Crystal, Symmetry, Case, Functional, Remark, Result
Na2LiPSe4, I-4, -, AM05, doubtful: it includes the strain energy of another functional's geometry, ΔEf -0.8 eV per atom
NiAs-type MgTe (112̄0), P6₃/mmc, 10.5 Å film, HSE12s, -, ionization potential 5.8 eV
La3RhZn3SnGe, P-6, -, vdW-DF2, doubtful: it includes the strain energy of another functional's geometry, energy relative to the composition-weighted average of La₃RhZn₃Sn₂ and La₃RhZn₃Ge₂ in their P6̄2m forms 7.272 meV atom⁻¹
HfMoSb₄, Cm, "tin dopant on an antimony site (next to 3 Hf and 2 Mo), 1 in 32", r²SCAN, -, substitutional energy 0.6 eV
Ag₅Sn, C2/m, -, mTASK, -, R(589 nm) 74.82 %; optical constant n at 589 nm 1.630; extinction coefficient κ (λ = 589 nm) 4.356; optical constant n at 193 nm 1.052; extinction coefficient κ (λ = 193 nm) 1.442
Pb₄SnS₅ (100), I4/m, 13.9 Å film, r2SCAN+rVV10, -, specific surface energy 0.5 J/m2
Pd₂Sn₄Sb (0001), R3̄m, 9.5 Å film, PBEsol+DMFT, -, largest paramagnetic-state d-shell local moment at long times 0.003 μB; instantaneous d-shell moment (maximum over sites) 0.701 μB; effective mass enhancement 1.004
GeAs₅, C2/m, -, RPA@r2SCAN, doubtful: it includes the strain energy of another functional's geometry, "mixing enthalpy (reference states: Ge and As, both in space group R3̄m) -27.25 meV atom⁻¹"